With GW (G0W0@r2SCAN), we obtain for BiAs3Se6 (space group No. 11) a computed lowest direct bandgap of 1.193 eV. Calculations on Zn4Hg3Te7 (space group No. 160) (biaxial ε∥ = -1.5%, (0001) plane) with r²SCAN yield a computed lowest direct bandgap of 0.300 eV.